{"formula": "potassium hexacyanoplatinate(IV) (K2Pt(CN)6)", "sg": "P-31m", "xc": "r2SCAN", "m_e* in the ab plane [m0]": 17, "electron effective mass m_e* along the c direction [m0]": 5.2}
{"formula": "Hg2RbFr2F7", "sg": "I4/mmm", "xc": "r2SCAN", "m_e* in the ab plane [m0]": 0.45, "electron effective mass m_e* along the c direction [m0]": 0.55}
{"formula": "NbCu3Se2S2", "sg": "Cmm2", "xc": "r2SCAN", "effective mass of electrons along the crystallographic a axis [m0]": 1.0, "m_e* along b [m0]": 1.3, "electron effective mass m_e* along the c direction [m0]": 1.3}
{"formula": "SrNiRu2O8", "sg": "C2/m", "xc": "r2SCAN+U", "m_e* along b [m0]": 2.2, "effective mass of electrons along the crystallographic a axis [m0]": 3.7}
{"formula": "C7H14Cl2N4O2Zn", "sg": "P-1", "xc": "r2SCAN+rVV10", "electron effective mass m_e* along the c direction [m0]": 6.6, "conduction-band effective mass at 6° from the a axis [m0]": 12, "m_e* at 5° from the (010) plane normal [m0]": 28}
{"formula": "LuB12H12", "sg": "C2/c", "xc": "r2SCAN", "m_e* along b [m0]": 1.2, "electron mass in a direction 10° away from the perpendicular to the b–c plane [m0]": 1.2, "effective mass of electrons at an angle of 10° to the crystallographic c axis [m0]": 2.2}
{"formula": "PbBaBr2F2", "sg": "P4mm", "xc": "r2SCAN", "m_e* in the ab plane [m0]": 0.55, "electron effective mass m_e* along the c direction [m0]": 0.31}
{"formula": "U2CaSrO8", "sg": "R-3m", "xc": "r2SCAN", "m_e* in the ab plane [m0]": 2.7}
{"formula": "Bi2Tl3SbTe6", "sg": "C2/m", "xc": "r2SCAN+rVV10", "electron effective mass in a direction tilted 2 degrees from the perpendicular to the ab plane [m0]": 0.21, "effective electron mass m*_e (⊥ to that direction) [m0]": 0.13}
{"formula": "C4H4Cl4O3", "sg": "P2_1/c", "xc": "r2SCAN+rVV10", "electron effective mass in a direction tilted 11 degrees from the perpendicular to the ab plane [m0]": 49}
{"formula": "NpCm2N4", "sg": "Pbam", "xc": "r2SCAN", "electron effective mass m_e* along the c direction [m0]": 0.64, "effective mass of electrons along the crystallographic a axis [m0]": 0.65, "m_e* along b [m0]": 2.5}
{"formula": "Ga2CdCl4", "sg": "Pbam", "xc": "r2SCAN+rVV10", "electron effective mass m_e* along the c direction [m0]": 0.33, "effective mass of electrons along the crystallographic a axis [m0]": 0.77, "m_e* along b [m0]": 8.9}
{"formula": "SrNa4F6", "sg": "R-3c", "xc": "r2SCAN", "m_e* in the ab plane [m0]": 0.66, "electron effective mass m_e* along the c direction [m0]": 0.67}
{"formula": "SnN2Se2", "sg": "C2/m", "xc": "r2SCAN+rVV10", "effective mass of electrons along the crystallographic a axis [m0]": 0.29, "m_e* along b [m0]": 0.37, "effective mass of electrons along the ab-plane normal [m0]": 8.6}
{"formula": "Mo2GaCuO8", "sg": "C2/c", "xc": "r2SCAN", "m_e* along b [m0]": 0.91, "electron m* at 12° relative to [10−1] [m0]": 1.8, "electron m* at 22° relative to [101] [m0]": 4.0}
{"formula": "FeMgNd2O6", "sg": "P2_1/c", "xc": "r2SCAN+U", "effective mass of electrons at an angle of 15° to the crystallographic c axis [m0]": 8.1, "m_e* along b [m0]": 9.6, "electron mass in a direction 15° away from the perpendicular to the b–c plane [m0]": 14}
{"formula": "KSm(SO4)2·H2O", "sg": "P2_1/c", "xc": "r2SCAN", "conduction-band effective mass at 8° from the a axis [m0]": 0.60, "m_e* along b [m0]": 0.62, "electron effective mass in a direction tilted 8 degrees from the perpendicular to the ab plane [m0]": 0.68}
{"formula": "strontium pyrotantalate (Sr2Ta2O7)", "sg": "Cmc2_1", "xc": "r2SCAN", "effective mass of electrons along the crystallographic a axis [m0]": 0.43, "electron effective mass m_e* along the c direction [m0]": 1.7, "m_e* along b [m0]": 3.2}
{"formula": "UCa2Tl3Te6", "sg": "C2/m", "xc": "r2SCAN+rVV10", "m_e* along b [m0]": 2.2, "electron m* at 11° relative to [101] [m0]": 5.2, "electron m* at 6° relative to [10−1] [m0]": 6.0}
{"formula": "C9H11FN2O5", "sg": "P2_1", "xc": "r2SCAN+rVV10", "m_e* along b [m0]": 3.0, "effective mass of electrons along the crystallographic a axis [m0]": 6.3}
{"formula": "C34H20F4O2", "sg": "P-1", "xc": "r2SCAN+rVV10", "conduction-band effective mass at 19° from the a axis [m0]": 2.1, "electron m* at 13° relative to [1−10] [m0]": 7.6}
{"formula": "Er4Te4O26S4", "sg": "P-1", "xc": "r2SCAN", "electron effective mass m_e* along the c direction [m0]": 0.52, "conduction-band effective mass at 2° from the a axis [m0]": 4.1, "m_e* (⊥ ac) [m0]": 17}
{"formula": "SnInCsCl6", "sg": "P312", "xc": "r2SCAN+rVV10", "m_e* in the ab plane [m0]": 1.6, "electron effective mass m_e* along the c direction [m0]": 1.1}
{"formula": "MoWTe3Se", "sg": "P3m1", "xc": "r2SCAN+rVV10", "m_e* in the ab plane [m0]": 0.31}
{"formula": "UCu2Li2S4", "sg": "C2/m", "xc": "r2SCAN", "m_e* along b [m0]": 3.5, "effective mass of electrons at an angle of 9° to the crystallographic c axis [m0]": 19}
{"formula": "C8H12Li2N2O13", "sg": "P2_1/m", "xc": "r2SCAN+rVV10", "m_e* along b [m0]": 1.3, "electron mass in a direction 5° away from the perpendicular to the b–c plane [m0]": 5.3, "effective mass of electrons at an angle of 5° to the crystallographic c axis [m0]": 13}
{"formula": "Pb2HgCrO6", "sg": "P-1", "xc": "r2SCAN+rVV10", "conduction-band effective mass at 9° to the b direction [m0]": 1.6, "electron mass in a direction 19° away from the perpendicular to the b–c plane [m0]": 7.5, "effective mass of electrons at an angle of 17° to the crystallographic c axis [m0]": 10}
{"formula": "PaNiKS3", "sg": "Cmcm", "xc": "r2SCAN", "effective mass of electrons along the crystallographic a axis [m0]": 4.8}
{"formula": "C28H24Cd2N6O12", "sg": "P-1", "xc": "r2SCAN+rVV10", "m_e* at 19° from the (010) plane normal [m0]": 4.5, "conduction-band effective mass at 6° from the a axis [m0]": 14}
{"formula": "C18H17BrO4", "sg": "P-1", "xc": "r2SCAN+rVV10", "conduction-band effective mass at 4° from the a axis [m0]": 1.5, "conduction-band effective mass at 13° to the b direction [m0]": 8.8}
{"formula": "NO2F", "sg": "P21/c", "xc": "r2SCAN+rVV10", "m_e* along b [m0]": 3.1, "effective mass of electrons along the crystallographic a axis [m0]": 3.9}
{"formula": "Cu2Cs3Cl5", "sg": "Pnma", "xc": "r2SCAN+rVV10", "m_e* along b [m0]": 0.41, "electron effective mass m_e* along the c direction [m0]": 0.43, "effective mass of electrons along the crystallographic a axis [m0]": 0.45}